First-principles data

CrMn<sub>2</sub>Al intermetallic (space group P4/mmm), (110) facet, film 4.0 angstroms in thickness
functional: PBEsol
remark: doubtful
work function: 4.76 eV

strontium palladium phosphide Sr<sub>2</sub>Pd<sub>4</sub>P<sub>3</sub> (space group I-4m2)
functional: PBEsol
energy of formation: -0.93 eV/atom

ordered Hf<sub>0.5</sub>Ti<sub>0.5</sub>V<sub>5</sub> (space group C2/m)
functional: PBEsol
density of states within about 0.4 eV of the Fermi level: 1.605 states/eV per atom
highest zone-centre vibration of the computed cell: 262.2 cm⁻¹

Ca2PtO4 (space group Pbam), (100) surface, 14.3 Å film
functional: SCAN+rVV10
electron affinity: 3.79 eV

scandium indium telluride Sc<sub>3</sub>In<sub>2</sub>Te<sub>6</sub> (space group C2/m)
functional: HSE06
calculated band gap: 0.00 eV

TaPt (space group P4/mmm), (101) surface, 13.8 Å film
functional: MACE-MPA-0 (machine-learned potential)
surface energy: 2.04 J/m2

RbGaSbH (space group P3m1)
functional: HISS
calculated widest gap near the Fermi level: 1.738 eV
calculated gap between filled and empty levels: 1.738 eV

francium potassium fluoride FrK<sub>2</sub>F<sub>3</sub> (space group P-3m1), Ba<sub>Fr</sub> center, site fraction 1/9
functional: r2SCAN
lattice constant a: 3.974 Å
lattice constant c: 9.686 Å
mean distance from the doped site to its 6 nearest neighbours: 2.639 Å
change in volume per atom: 0.151 %

barium zinc selenide BaZnSe<sub>2</sub> (space group P4<sub>2</sub>/m), In<sub>Zn</sub> center, site fraction 1/8
functional: HSE12
calculated widest gap near the Fermi level: 2.080 eV
net spin moment of the cell: 1 μB
largest spin moment on one atom: 0.180 μB

PtNb<sub>2</sub>S<sub>4</sub>Se<sub>2</sub> (space group C2/m)
functional: vdW-DF3-opt1
volume: 19.8 Å³/atom

cobalt iodide CoI<sub>3</sub> (space group C2/m), V<sub>I</sub><sup>×</sup> center (site 1 of 2), supercell size: 32 atoms, chemical potential limit: I-rich
functional: rVV10
remark: doubtful: the reference from which the result counts may be unsound
defect formation energy: 1.83 eV

V2RhPt (space group Cmmm), neutral V-on-Pt antisite, 32-atom cell, from the pure elements
functional: PBEsol
defect formation energy: 1.63 eV

Zr2Ir3Ni3 (space group Pmmm)
functional: HSE06
density of states within about 0.4 eV of the Fermi level: 0.551 states/eV per atom

cesium sodium scandium hydride Cs<sub>2</sub>NaScH<sub>6</sub> (space group Fm-3m), (110) facet, film 9.4 angstroms in thickness
functional: HSE06
distance between the film's outermost nuclei: 8.847 Å
shortest distance between two atoms: 1.922 Å

lithium barium silver phosphide LiBa<sub>2</sub>AgP<sub>2</sub> (space group P-6m2), Pd<sub>Li</sub> center, site fraction 1/4
functional: r2SCAN
substitution energy: 0.56 eV

LuCuPbSe3 (space group Cmcm), Zr substituting for Lu, 1 in 6
functional: r2SCAN
remark: doubtful: the moment doesn't fit the electron count, so bands are partly filled on this k-mesh
net spin moment of the cell: 0.750 μB
largest spin moment on one atom: 0.265 μB